Calculated properties

Task: estimate the PET-OMat-S (machine-learned potential) result for a (010)-oriented ordered GaP$_{0.25}$As$_{0.25}$Sb$_{0.5}$ surface (Cm, No. 8) (film 10.3 angstroms in thickness).
Answer: specific surface energy 0.46 J m-2

As measured, SiO2 (quartz, P3121) has a mean surface energy of 0.78 J/m² (powder).
Q: What does PBE+D3 give for the (0001) facet of quartz (silicon dioxide) (P3$_1$21, No. 152) (film 5.4 angstroms in thickness)?
A: The specific surface energy is 2.54 J m-2.

As measured, Al2O3 (phase not stated) has a mean surface energy of 0.905 J/m² (face).
Task: estimate the RPBE result for the (11-20) surface of Al2O3 (R-3) (4.8 Å film) (remark: doubtful: it includes the strain energy of another functional's geometry).
Answer: specific surface energy 1.15 J m-2

Q: What does SevenNet-0 (machine-learned potential) give for a (001)-oriented cristobalite-type germania surface (P4$_1$2$_1$2, No. 92) (film 9.0 angstroms in thickness)?
A: The specific surface energy is 1.35 J m-2.

Task: estimate the GGA-PBEsol result for a (110)-oriented AlCo$_2$V surface (Fm-3m, No. 225) (film 6.0 angstroms in thickness).
Answer: specific surface energy 2.43 J m-2

Task: estimate the PET-OMat-S+D3(BJ) (machine-learned potential) result for a (010)-oriented OSZn$_2$ surface (Cm, No. 8) (film 15.6 angstroms in thickness).
Answer: specific surface energy 0.71 J m-2

Task: estimate the SevenNet-0 (machine-learned potential) result for a (10-10)-oriented L11 CuNi surface (R-3m, No. 166) (film 3.5 angstroms in thickness).
Answer: specific surface energy 1.82 J m-2

Q: What does LDA give for a (001)-oriented rock salt indium(III) nitride surface (film 4.7 angstroms in thickness) (remark: doubtful: it includes the strain energy of another functional's geometry)?
A: The specific surface energy is 1.06 J m-2.

Q: What does PET-OMat-S (machine-learned potential) give for a (010)-oriented HfNTi surface (Cmmm, No. 65) (film 7.5 angstroms in thickness)?
A: The specific surface energy is 2.24 J m-2.

Q: What does RPBE give for a (10-10)-oriented N$_2$TiW surface (P-3m1, No. 164) (film 9.9 angstroms in thickness) (remark: doubtful: it includes the strain energy of another functional's geometry)?
A: The specific surface energy is 0.91 J m-2.

In the lab, Si (Fd-3m) shows a surface energy of 1.23 J/m² ({111} implied).
Q: What does GGA-PBEsol give for a (001)-oriented β-tin silicon surface (film 4.6 angstroms in thickness)?
A: The specific surface energy is 1.10 J m-2.

In the lab, Ag (Fm-3m) shows a mean surface energy of 1.14 J/m² (crystal-vapour).
Q: What does SCC-DFTB (tight binding) give for a (0001)-oriented dhcp elemental silver surface (film 16.5 angstroms in thickness)?
A: The specific surface energy is 1.06 J m-2.

Task: estimate the PET-OMat-S (machine-learned potential) result for the (001) surface of Sc2AlN3 (Immm) (4.6 Å film).
Answer: specific surface energy 2.80 J m-2

Q: What does GGA-PBE give for a (100)-oriented ordered PtGe$_{0.5}$Si$_{0.5}$ surface (Pmn2$_1$, No. 31) (film 3.6 angstroms in thickness) (remark: doubtful: it includes the strain energy of another functional's geometry)?
A: The specific surface energy is 0.97 J m-2.

Task: estimate the GGA-PBE result for a (100)-oriented AgCo$_3$ surface (I4/mmm, No. 139) (film 3.7 angstroms in thickness).
Answer: specific surface energy 1.39 J m-2

Q: What does GGA-PBEsol give for the (11-20) surface of CdGa4As4S (R3m) (4.0 Å film)?
A: The specific surface energy is 0.51 J m-2.

Task: estimate the r²SCAN result for the (010) surface of CaSb2 (P21/m) (10.7 Å film).
Answer: specific surface energy 0.65 J m-2

Q: What does SevenNet-l3i5 (machine-learned potential) give for the (11-20) surface of CoSe (P63/mmc) (3.5 Å film)?
A: The specific surface energy is 0.10 J m-2.

Q: What does PET-OMAD-S (machine-learned potential) give for a (110)-oriented N$_3$Ti$_2$Zr surface (I4/mmm, No. 139) (film 4.4 angstroms in thickness)?
A: The specific surface energy is 1.34 J m-2.

Q: What does LDA give for a (110)-oriented ordered CsGaBr$_{1.5}$Cl$_{1.5}$ surface (Fmm2, No. 42) (film 15.0 angstroms in thickness) (remark: doubtful: it includes the strain energy of another functional's geometry)?
A: The specific surface energy is 0.26 J m-2.

Q: What does PW91 give for the (010) surface of PtNiGe2 (Pmn21) (5.6 Å film) (remark: doubtful: it includes the strain energy of another functional's geometry)?
A: The specific surface energy is 1.21 J m-2.

Task: estimate the LDA result for a (110)-oriented CoTi surface (Pm-3m, No. 221) (film 12.5 angstroms in thickness) (remark: doubtful).
Answer: specific surface energy 2.07 J m-2

Task: estimate the PET-OMat-S (machine-learned potential) result for a (100)-oriented MnSiY surface (P4/nmm, No. 129) (film 5.8 angstroms in thickness).
Answer: specific surface energy 1.47 J m-2

Q: What does GGA-PBE give for a (110)-oriented CsCl-type cesium bromide surface (Pm-3m, No. 221) (film 6.0 angstroms in thickness) (remark: doubtful: it includes the strain energy of another functional's geometry)?
A: The specific surface energy is 0.10 J m-2.

Q: What does r2SCAN+D4 give for a (11-20)-oriented BeSSe$_2$Zn$_2$ surface (P3m1, No. 156) (film 5.7 angstroms in thickness) (remark: doubtful: it includes the strain energy of another functional's geometry)?
A: The specific surface energy is 0.49 J m-2.

Task: estimate the SevenNet-l3i5 (machine-learned potential) result for a (001)-oriented NbZr surface (P2$_1$/m, No. 11) (film 5.7 angstroms in thickness).
Answer: specific surface energy 1.50 J m-2

Task: estimate the PET-OMAD-S+D3(BJ) (machine-learned potential) result for a (0001)-oriented chromium disilicide surface (P6$_4$22, No. 181) (film 10.5 angstroms in thickness).
Answer: specific surface energy 2.78 J m-2

Task: estimate the CHGNet 0.3.0 (machine-learned potential) result for a (001)-oriented rhodium germanide surface (Pnma, No. 62) (film 9.7 angstroms in thickness).
Answer: specific surface energy 0.79 J m-2

Q: What does SevenNet-0 (machine-learned potential) give for a (0001)-oriented AgAu$_2$ surface (P-3m1, No. 164) (film 7.0 angstroms in thickness)?
A: The specific surface energy is 0.52 J m-2.

Task: estimate the GGA-PBEsol result for a (110)-oriented AgAlCoPt surface (F-43m, No. 216) (film 8.6 angstroms in thickness).
Answer: specific surface energy 1.50 J m-2

Q: What does PET-OMAD-S (machine-learned potential) give for a (11-20)-oriented AsGePZn surface (R3m, No. 160) (film 7.8 angstroms in thickness)?
A: The specific surface energy is 0.70 J m-2.

Q: What does PET-MAD-S 1.6 (machine-learned potential) give for a (11-20)-oriented Al$_4$N$_3$P surface (P3m1, No. 156) (film 8.2 angstroms in thickness)?
A: The specific surface energy is 1.17 J m-2.